Calculations on ScAl2CNO [R-3m, No. 166] with DFT-HSE06 yield a computed band gap of 1.09 eV.